{"compound": "the gas-phase dissociative ionization e⁻ + WOF2 → WOF⁺ + F + 2 e⁻", "method": "ωB97M-V//ωB97X-D3(BJ)", "remark": "not checked against measurements", "thermodynamic threshold energy at 0 K [eV]": 14.99}
{"compound": "bare copper(111)", "system": "reaction [C6H4N3]* + HfCp(NMe2)3 → NMe2* + [C6H4N3]Hf(C5H5)(NMe2)2* (HfCp(NMe2)3 = (cyclopentadienyl)tris(dimethylamido)hafnium) at a full inhibitor layer of benzotriazole (bound by benzotriazole → C6H4N3* + ½ H2; 4.7 per nm²), 1.48 nm² periodic slab, gas held at 10 Pa", "method": "transition-state theory on rev-vdW-DF2//r2SCAN+rVV10", "remark": "not checked against measurements; a structure isn't fully relaxed; a surface atom is drawn up, over an unknown barrier; from a constrained structure, not a true saddle; with estimated vibrations", "lg(k/s⁻¹) for the reaction starting from the adsorbed state, 250 °C": -56.2}